## (0001)-oriented β-Si3N4 covered by NH2 and NH species at respective areal densities of 6.0 and 6.0 per nm², etch step (*N)2(*NH)ZrF + HF(g) → (*N)2ZrF2···*NH2 (HF adding across the Zr-N back bond (to *NH); Zr in place of the reacting Si atom; the site also has a dative bond to *NH), 1.50 nm² cell
transition-state theory on rev-vdW-DF2//r2SCAN+rVV10 results
remark: r2SCAN+rVV10 missed its lab check on barriers
log10 of the reaction rate per free site in s⁻¹ from the gas phase at 1 Torr and 250 °C: 3.0
log10 of the reaction rate per free site in s⁻¹ from the gas phase at 1 Torr and 600 °C: 3.1
common logarithm of the rate coefficient in s⁻¹ for crossing the barrier from the adsorbed state at 25 °C: 0.9
common logarithm of the rate coefficient in s⁻¹ for crossing the barrier from the adsorbed state at 250 °C: 6.2
common logarithm of the rate coefficient in s⁻¹ for crossing the barrier from the adsorbed state at 600 °C: 9.1

## Si0.5Ge0.5(100)-(2×1), with one F on each dimer atom, etch step F2(g) → F (on a further Ge and a further Si) + F (on the site's neighbour Si), with the surface's Ge-Si parted (the first reaction of F2 near the Ge-Si dimer bond of (*Ge)(*Si)(*SiF)GeF), at a site with one Ge that starts bonded to F at 1.75, Si at 2.40, Si at 2.47 and Ge at 2.44 Å, 1.22 nm² cell
transition-state theory on r2SCAN+rVV10 results
remark: this method missed its lab check on barriers; another bond may react more easily; one random arrangement of the alloy; the saddle may be that of another motion
log10 of the reaction rate per free site in s⁻¹ from the gas phase at 1 Torr and 250 °C: 4.9
log10 of the reaction rate per free site in s⁻¹ from the gas phase at 1 Torr and 600 °C: 4.5

## α-cristobalite SiO2(101) surface with a single-silanol density of 4.9 nm⁻², reaction O-Sb(NMe2)2* + H2S → O-Sb(NMe2)(SH)* + HNMe2 (co-reactant's ligand exchange; following O-H* + Sb(NMe2)3 → O-Sb(NMe2)2* + HNMe2; the grafted Sb is bonded to one O of the surface), 1.63 nm² cell
transition-state theory on ωB97M-V//r2SCAN+rVV10 with a CCSD(T) cluster correction results
remark: r2SCAN+rVV10 missed its lab check on barriers
log10 of the reaction rate per free site in s⁻¹ from the gas at 1 Torr and 100 °C: 1.0
log10 of the reaction rate per free site in s⁻¹ from the gas at 1 Torr and 200 °C: 1.2
log10 of the reaction rate per free site in s⁻¹ from the gas at 1 Torr and 300 °C: 1.3
log10 of the reaction rate per free site in s⁻¹ from the gas at 1 Torr and 400 °C: 1.4
log10 of the rate coefficient in s⁻¹ for crossing the barrier out of the adsorbed state at 100 °C: 6.9
log10 of the rate coefficient in s⁻¹ for crossing the barrier out of the adsorbed state at 200 °C: 7.9

## Ge(110) with a monolayer of H (one on each outermost Ge atom), etch step (*Ge)(*GeH)2Ge(OH) + HF(g) → (*Ge)(*GeH)GeF(OH) + *GeH2 (HF breaking the Ge-Ge chain bond), 1.36 nm² cell
transition-state theory on rev-vdW-DF2//r2SCAN+rVV10 results
remark: r2SCAN+rVV10 missed its lab check on barriers
log10 of the reaction rate per free site in s⁻¹ from the gas phase at 1 Torr and 25 °C: -20.8
log10 of the reaction rate per free site in s⁻¹ from the gas phase at 1 Torr and 250 °C: -10.7
log10 of the reaction rate per free site in s⁻¹ from the gas phase at 1 Torr and 600 °C: -5.2
common logarithm of the rate coefficient in s⁻¹ for crossing the barrier from the adsorbed state at 25 °C: -19.3
common logarithm of the rate coefficient in s⁻¹ for crossing the barrier from the adsorbed state at 250 °C: -5.8
common logarithm of the rate coefficient in s⁻¹ for crossing the barrier from the adsorbed state at 600 °C: 1.5

## amorphous Al2O3 with 7.2 OH/nm², reaction O-H* + InMe3 → O-InMe2* + CH4 (first ligand exchange), 1.11 nm² cell
transition-state theory on rev-vdW-DF2//r2SCAN+rVV10 results
remark: r2SCAN+rVV10 missed its lab check on barriers; one patch of a glass that a learned potential made
log10 of the reaction rate per free site in s⁻¹ from the gas at 1 Torr and 400 °C: 3.9
log10 of the rate coefficient in s⁻¹ for crossing the barrier out of the adsorbed state at 100 °C: 7.8
log10 of the rate coefficient in s⁻¹ for crossing the barrier out of the adsorbed state at 200 °C: 8.9
log10 of the rate coefficient in s⁻¹ for crossing the barrier out of the adsorbed state at 300 °C: 9.6
log10 of the rate coefficient in s⁻¹ for crossing the barrier out of the adsorbed state at 400 °C: 10.0

## H-terminated 4H-SiC(0001) (one H per surface Si atom), etch step (*C)3Si(OH) + H2O(g) → (*C)2Si(OH)2 + *CH (H2O breaking the Si-C back bond), 0.98 nm² cell
transition-state theory on HSE06-D3(BJ)//r2SCAN+rVV10 with a ωB97M-V cluster correction results
remark: r2SCAN+rVV10 missed its lab check on barriers; on the hexagonally stacked one of this polytype's two terraces
log10 of the reaction rate per free site in s⁻¹ from the gas phase at 1 Torr and 25 °C: -45.3
log10 of the reaction rate per free site in s⁻¹ from the gas phase at 1 Torr and 250 °C: -25.3
log10 of the reaction rate per free site in s⁻¹ from the gas phase at 1 Torr and 600 °C: -14.5
common logarithm of the rate coefficient in s⁻¹ for crossing the barrier from the adsorbed state at 25 °C: -41.2
common logarithm of the rate coefficient in s⁻¹ for crossing the barrier from the adsorbed state at 250 °C: -19.2
common logarithm of the rate coefficient in s⁻¹ for crossing the barrier from the adsorbed state at 600 °C: -7.5

## hydrogen-covered Si(001) with a (2×1) reconstruction, reaction GeH3SiH3(g) + H* → GeH3* + SiH4(g) (exchange with a surface group; the molecule's Ge atom gives one of its own H atoms to the leaving group, and takes the surface's) at a surface Si atom, 2.36 nm² cell
transition-state theory on r2SCAN+rVV10 results
remark: not checked against measurements
log10 of the reaction rate per free site (s⁻¹) from the gas phase at 1 Torr and 400 °C: -7.0
log10 of the reaction rate per free site (s⁻¹) from the gas phase at 1 Torr and 600 °C: -4.7
log10 of the reaction rate per free site (s⁻¹) from the gas phase at 1 Torr and 800 °C: -3.3
log10 of the reaction rate per free site (s⁻¹) from the gas phase at 1 Torr and 1000 °C: -2.3
common logarithm of the rate coefficient in s⁻¹ for reaction from the adsorbed state at T = 400 °C: 1.8
common logarithm of the rate coefficient in s⁻¹ for reaction from the adsorbed state at T = 600 °C: 4.4

## otherwise uncovered (110) surface of GaSb, reaction H2(g) + CH3* → H* + CH4(g) (exchange with a surface group; the molecule's H atom bonds to the surface group's C atom, and the rest of the molecule stays on the surface) at a surface Ga atom, a neighbouring Sb bears H, 1.58 nm² cell
transition-state theory on r2SCAN+rVV10 results
remark: not checked against measurements
log10 of the reaction rate per free site in s⁻¹ from the gas at 1 Torr and 400 °C: -7.0
log10 of the reaction rate per free site in s⁻¹ from the gas at 1 Torr and 550 °C: -5.1
log10 of the reaction rate per free site in s⁻¹ from the gas at 1 Torr and 700 °C: -3.8

## fluorinated ZnO(10-10) in the wurtzite structure, 11.9×10¹⁴ F/cm², ligand transfer F* + MoO2Cl2 → Cl* + MoO2FCl, which hands Cl to a top Zn atom (originally bonded to 4 F and 1 O), 1.34 nm² cell
transition-state theory on ωB97M-V//r2SCAN+rVV10 results
remark: r2SCAN+rVV10 missed its lab check on barriers; a lower path may exist; other bonds change too; the surface is metastable, as it has a lower form
log10 of the reaction rate per free site (s⁻¹) from the gas at 1 Torr and 250 °C: 4.4
log10 of the reaction rate per free site (s⁻¹) from the gas at 1 Torr and 350 °C: 3.8
log10 of the unimolecular rate constant in s⁻¹ at 150 °C, adsorbed state to transition state: 8.7
log10 of the unimolecular rate constant in s⁻¹ at 250 °C, adsorbed state to transition state: 9.6
log10 of the unimolecular rate constant in s⁻¹ at 350 °C, adsorbed state to transition state: 10.1

## GaAs(110) passivated with OH on Ga and H on As, one on each top-layer atom, reaction O-H* + TiCl4 → O-TiCl3* + HCl (first ligand exchange), 1.35 nm² cell
transition-state theory on rev-vdW-DF2//r2SCAN+rVV10 results
remark: r2SCAN+rVV10 missed its lab check on barriers; a lower path may exist
log10 of the reaction rate per free site in s⁻¹ from the gas at 1 Torr and 400 °C: 4.4
log10 of the rate coefficient in s⁻¹ for crossing the barrier out of the adsorbed state at 100 °C: 7.5
log10 of the rate coefficient in s⁻¹ for crossing the barrier out of the adsorbed state at 200 °C: 8.7
log10 of the rate coefficient in s⁻¹ for crossing the barrier out of the adsorbed state at 300 °C: 9.5
log10 of the rate coefficient in s⁻¹ for crossing the barrier out of the adsorbed state at 400 °C: 10.0

## chlorine-covered germanium (001) 2×1 surface, reaction GeCl2(g) + Cl* → GeCl3* (insertion in a surface bond) at a surface Sn atom next to Ge, 2.56 nm² cell
transition-state theory on rev-vdW-DF2//r2SCAN+rVV10 results
remark: not checked against measurements
log10 of the reaction rate per free site in s⁻¹ from the gas at 1 Torr and 300 °C: -0.2
log10 of the reaction rate per free site in s⁻¹ from the gas at 1 Torr and 400 °C: 0.0
log10 of the reaction rate per free site in s⁻¹ from the gas at 1 Torr and 500 °C: 0.1
log10 of the rate coefficient in s⁻¹ for crossing the barrier out of the adsorbed state at 300 °C: 8.8
log10 of the rate coefficient in s⁻¹ for crossing the barrier out of the adsorbed state at 400 °C: 9.3
log10 of the rate coefficient in s⁻¹ for crossing the barrier out of the adsorbed state at 500 °C: 9.7

## 2×1-reconstructed diamond(001) surface, otherwise fully H-terminated, reaction PH3(g) → PH2* + H* (dissociative adsorption) at the two atoms of one dimer (bare C and bare C), 1.01 nm² cell
transition-state theory on RPBE//r2SCAN+rVV10 results
remark: r2SCAN+rVV10 missed its lab check on barriers; a lower path may exist
log10 of the reaction rate per free site in s⁻¹ from the gas at 1 Torr and 700 °C: 1.0
log10 of the reaction rate per free site in s⁻¹ from the gas at 1 Torr and 900 °C: 1.5
log10 of the reaction rate per free site in s⁻¹ from the gas at 1 Torr and 1100 °C: 2.0